{"formula": "trigonal Mg2Al2Se5", "sg": "P-3m1", "case": "point defect Sn_Al, site fraction 1/8", "xc": "MS1", "remark": "doubtful: the moment doesn't fit the electron count, so bands are partly filled on this k-mesh", "M_tot per cell [μ_B]": 0.556, "maximum spin magnetic moment on a single atom [μ_B]": 0.133}
{"formula": "cubic AgIF6", "sg": "Fm-3m", "case": "point defect Pt_Ag, site fraction 1/4", "xc": "DFT (LDA)", "remark": "doubtful", "M_tot per cell [μ_B]": 0.371, "maximum spin magnetic moment on a single atom [μ_B]": 0.045}
{"formula": "triclinic Sc11Ti2Cu13O26", "sg": "P1", "case": "dopants far apart", "xc": "DFT-PBEsol", "M_tot per cell [μ_B]": 2, "maximum spin magnetic moment on a single atom [μ_B]": 0.586}
{"formula": "triclinic In4Al2P5Sb", "sg": "P1", "case": "point defect Si_P (site 5 of 5), site fraction 1/10", "xc": "r2SCAN+rVV10", "remark": "doubtful: the k-mesh, or the interpolation on it, may be too coarse", "M_tot per cell [μ_B]": 0.333, "maximum spin magnetic moment on a single atom [μ_B]": 0.055}
{"formula": "BeZn3S2Se2", "sg": "Cmm2", "case": "neutral Zn vacancy (site 2 of 2), 32-atom cell", "xc": "DFT (LDA)", "remark": "doubtful: the moment doesn't fit the electron count, so bands are partly filled on this k-mesh", "M_tot per cell [μ_B]": 0.853, "maximum spin magnetic moment on a single atom [μ_B]": 0.084}
{"formula": "orthorhombic RbSb", "sg": "P2_12_12_1", "case": "point defect Sn_Sb (7-fold site), site fraction 1/16", "xc": "DFT (LDA)", "remark": "doubtful: the moment doesn't fit the electron count, so bands are partly filled on this k-mesh", "M_tot per cell [μ_B]": 0.529, "maximum spin magnetic moment on a single atom [μ_B]": 0.298}
{"formula": "kagome-staircase Ni3V2O8", "case": "point defect F_O (site 2 of 3), site fraction 1/16", "xc": "vdW-DF-C09", "M_tot per cell [μ_B]": 11, "maximum spin magnetic moment on a single atom [μ_B]": 1.458}
{"formula": "monoclinic Ag2HgSnS2Te2", "sg": "C2", "case": "point defect Tl_Hg, site fraction 1/4", "xc": "r2SCAN0", "remark": "doubtful", "M_tot per cell [μ_B]": 0.500, "maximum spin magnetic moment on a single atom [μ_B]": 0.108}
{"formula": "rhombohedral Te4O9", "sg": "R-3", "case": "point defect Fe_Te (6-fold site), site fraction 1/8", "xc": "r2SCAN+rVV10", "remark": "doubtful: the moment doesn't fit the electron count, so bands are partly filled on this k-mesh", "M_tot per cell [μ_B]": 3.546, "maximum spin magnetic moment on a single atom [μ_B]": 2.590}
{"formula": "rhombohedral In2GaN3", "sg": "R3", "case": "neutral point defect V_Ga (site 2 of 2), 24-atom simulation cell", "xc": "PBEsol+SOC", "remark": "doubtful: the moment doesn't fit the electron count, so bands are partly filled on this k-mesh", "M_tot per cell [μ_B]": 2.487, "maximum spin magnetic moment on a single atom [μ_B]": 0.503, "max. abs. orbital moment on a single atom [μ_B]": 0.002}
{"formula": "trigonal TiSn4S7Se3", "sg": "P3m1", "case": "point defect P_Se (site 1 of 3), 16.7% P substitution", "xc": "rev-vdW-DF2", "remark": "doubtful", "M_tot per cell [μ_B]": 0.142, "maximum spin magnetic moment on a single atom [μ_B]": 0.036}
{"formula": "monoclinic ZnMoO4", "case": "point defect Ag_Zn, site fraction 1/4", "xc": "DFT-PBEsol", "remark": "doubtful: the moment doesn't fit the electron count, so bands are partly filled on this k-mesh", "M_tot per cell [μ_B]": 0.719, "maximum spin magnetic moment on a single atom [μ_B]": 0.296}
{"formula": "tetragonal AgCu2PS4", "sg": "I-42m", "case": "point defect Mn_Cu, site fraction 1/8", "xc": "DFT-PBEsol", "M_tot per cell [μ_B]": 4, "maximum spin magnetic moment on a single atom [μ_B]": 3.316}
{"formula": "tetragonal SrMg2H6", "sg": "P4/mmm", "case": "point defect Au_Mg, site fraction 1/8", "xc": "DFT-r2SCAN", "M_tot per cell [μ_B]": 1, "maximum spin magnetic moment on a single atom [μ_B]": 0.258}
{"formula": "trigonal FrAsTeO6", "sg": "P312", "case": "point defect F_O, site fraction 1/18", "xc": "DFT-PBEsol", "remark": "doubtful: the cell isn't fully relaxed", "M_tot per cell [μ_B]": 1, "maximum spin magnetic moment on a single atom [μ_B]": 0.173}
{"formula": "trigonal K3NaFe2O8", "sg": "P-3m1", "case": "point defect Mn_Fe, site fraction 1/4", "xc": "DFT-PBEsol", "M_tot per cell [μ_B]": 7, "maximum spin magnetic moment on a single atom [μ_B]": 1.234}